Computed values

Task: estimate the r2SCAN result for Sn2S2TeSe [Pmc2_1] (remark: doubtful: it includes the strain energy of another functional's geometry).
Answer: mixing energy relative to SnSSe and SnSTe in the Pmc21 structure 10.99 meV per atom